{"formula": "5-layer stack of WS2 in AbA CaC AcA CaC AcA stacking", "case": "stacking written from the bottom layer up, anion sites capitalized", "xc": "r2SCAN+rVV10", "remark": "not checked against measurements", "Eb per interface [meV/Å^2]": 22.63, "potential step ΔV (upper minus lower vacuum) [mV]": 54.6, "out-of-plane 2D polarization (positive upward) [pC/m]": 0.483}
{"formula": "parallel bilayer of CdI2-type ZnCl2 on H-MoTe2 sliding from AbA BcA to AbA CaB stacking", "case": "anion positions in capital letters, lowest plane first, strained to remove the lattice mismatch", "xc": "optB86b-vdW", "remark": "not checked against measurements; sensitive to the choice of valence shells", "interlayer binding energy (in AbA BcA stacking) [meV/Å²]": 19.18, "sliding barrier (out of AbA BcA stacking) [meV per unit cell]": 15.86, "sliding barrier per area (out of AbA BcA stacking) [meV/Å²]": 1.473, "energy barrier for sliding out of AbA CaB stacking [meV per unit cell]": 5.48, "peak interlayer shear stress (out of AbA BcA stacking) [MPa]": 314}